First-principles data

Mg2SiO4 in Cmc2_1, rhenium replacing magnesium (4-fold site), 1 in 12 / GGA-PBEsol / substitutional energy 8.73 eV
SrCuBi in P-6m2, Te substituting for Bi, 1 in 8 / HSE / substitutional energy -0.84 eV
Ti4GeN2 in Cmcm, Sn substituting for Ti (14-fold site), 1 in 24 / r2SCAN+SOC (remark: doubtful: it includes the strain energy of another functional's geometry) / substitutional energy 4.20 eV
CoPd3Si4 in Pm, gold replacing cobalt, 1 in 4 / MACE-MPA-0 (machine-learned potential) / substitutional energy 1.39 eV
La6GeTe5 in C2/m, chlorine replacing tellurium (site 3 of 3), 1 in 15 / r²SCAN / substitutional energy 0.20 eV
TiSe in P-6m2, iodine replacing selenium, 1 in 18 / HSE (remark: doubtful: it includes the strain energy of another functional's geometry) / substitutional energy 2.79 eV
ZrNbMn2 in Fm-3m, tantalum replacing niobium, 1 in 8 / PET-OMat-S (machine-learned potential) / substitutional energy -0.23 eV
Pd2Au7CuSn6 in Pm, lithium replacing gold (site 6 of 7), 1 in 14 / r²SCAN / substitutional energy -1.12 eV